First-principles data

triclinic Bi5SbO8S in #1 was studied in optPBE-vdW (remark: doubtful: the cell and its end members may not have kept one structure), where its excess enthalpy over a mechanical mixture of R-3 Bi6O8S and R-3 Sb6O8S equals 0.175 meV atom⁻¹.